With r²SCAN+rVV10, we obtain for C6H16F2N2O6SU (P-1) an electron occupation of the 2p subshell per nitrogen atom of 3.9, an occupied N 2p band center relative to the valence band maximum of -6.52 eV, an electron occupation of the 1s subshell per hydrogen atom of 0.6, an occupied H 1s band center relative to the valence band maximum of -4.79 eV, an electron occupation of the 6d subshell per uranium atom of 1.6 and an occupied U 6d band center relative to the valence band maximum of -3.32 eV.
Calculations on Na2ZnCl4 (Pnma) with r²SCAN yield a B/G ratio of 2.24, a longitudinal sound velocity of 3.59 km s⁻¹, a transverse acoustic velocity of 1.90 km s⁻¹, an average speed of sound of 2.12 km s⁻¹, a Debye temperature (ΘD) of 216 K and a lower limit of lattice thermal conductivity of 0.48 W/(m·K).
Calculations on triclinic OsC6N4H8Cl4 (#2) with r²SCAN+rVV10 yield a convex hull distance ΔE_hull of 229 meV per atom, a cohesive energy per atom of 4.48 eV per atom, a mass density of 2.80 g/cm3 and a SOC-corrected formation energy of -0.222 eV per atom.
Calculations on Ba3TiAs4 (Pnma) with r²SCAN+rVV10 yield a mean atomic volume of 30.6 Å^3/atom.
With r²SCAN, we obtain for monoclinic barium selenite (#11) a conduction-band density-of-states effective mass of 2.2 m_0, a NC (300 K) of 8.2e+19 cm^-3, an energy separation between the two lowest conduction bands of 0.19 eV, a hole effective mass of 2.3 m_0, a hole DOS effective mass of 3.8 m_0 and a 300 K effective density of valence-band states NV of 1.9e+20 cm^-3.
Calculations on hexagonal SrNb10SiO19 (#173) with HSE06 yield a computed direct band gap of 1.20 eV.
Calculations on K3Nb2S11 (C2/c) with HSE06 yield a computed direct band gap of 2.35 eV and a computed E_gap with SO coupling of 2.32 eV.
Calculations on monoclinic Hg2OI (#15) with r²SCAN+rVV10 yield a computed direct band gap of 1.29 eV and a computed E_gap with SO coupling of 1.06 eV.
Calculations on tetragonal Ti8FeNi3 (#123) with r²SCAN yield an imaginary part of the interband dielectric function at 0.5 eV of 61, an imaginary part of the interband dielectric function at 0.75 eV of 48, an imaginary part of the interband dielectric function at 1 eV of 36, an imaginary part of the interband dielectric function at 1.25 eV of 38, an imaginary part of the interband dielectric function at 1.5 eV of 33 and an imaginary part of the interband dielectric function at 2 eV of 26.
Calculations on tetragonal Ca2CuNSe (#123) with r²SCAN yield a conduction-band density-of-states effective mass of 0.49 m_0, a NC (300 K) of 8.7e+18 cm^-3, an energy separation between the two lowest conduction bands of 1.27 eV, a hole effective mass of 0.96 m_0, a hole DOS effective mass of 2.0 m_0 and a 300 K effective density of valence-band states NV of 7e+19 cm^-3.
Calculations on monoclinic ordered ScPtIn0.5Al1.5 (#8) with r²SCAN yield an In-site Vzz of 3.51 ×10²¹ V/m², an asymmetry parameter η of the In EFG tensor of 0.48, a size of the In NMR quadrupolar coupling CQ of 65.5 MHz and a highest-frequency In NQR line of 10.7 MHz.
With r²SCAN, we obtain for orthorhombic RaSrPdF6 (#41) a convex hull distance ΔE_hull of 26 meV per atom, a cohesive energy per atom of 4.64 eV per atom, a mass density of 5.63 g/cm3 and a SOC-corrected formation energy of -3.234 eV per atom.